Simulation summary

BaLaNO [No. 26], neutral vacancy on the Ba sublattice, pure-element reservoirs, 32-atom supercell; MACE-MPA-0 (machine-learned potential) (remark: doubtful: it relaxed to a cell whose proportions differ from the given one's by over 8%); formation energy 2.9 eV
Mg5SrY4 [No. 123], neutral vacancy on the Mg sublattice (site 2 of 3), pure-element reservoirs, 40-atom supercell; PET-OMAD-S (machine-learned potential); formation energy 0.9 eV
AuCuInSn3 [No. 156], neutral vacancy on the Cu sublattice (next to 2 In and 6 Sn), pure-element reservoirs, 36-atom supercell; r2SCAN; formation energy 0.2 eV
Ca2Mg3Zn [No. 194], neutral N interstitial, pure-element reservoirs, 36-atom supercell; SG4 (remark: doubtful: it includes the strain energy of another functional's geometry); formation energy -0.8 eV
AlInS3 [No. 12], neutral Al on the In site, pure-element reservoirs, 30-atom supercell; r²SCAN+D3(BJ); formation energy -1.0 eV
Bi2GeLa6Te3 [No. 12], neutral interstitial Bi, pure-element reservoirs, 36-atom supercell; PBEsol; formation energy 1.7 eV
Pd2PtSc [No. 123], neutral Pt on the Pd site, pure-element reservoirs, 32-atom supercell; PBEsol; formation energy -0.3 eV
Al2Co4NbTi [No. 115], neutral vacancy on the Nb sublattice, pure-element reservoirs, 32-atom supercell; TM (remark: doubtful: it includes the strain energy of another functional's geometry); formation energy 1.6 eV